DFT results

[DFT-r2SCAN] Tl5In3Te4 in P3m1: energy of mixing from In2Te and Tl2Te in the P-3m1 structure = 5.566 meV/atom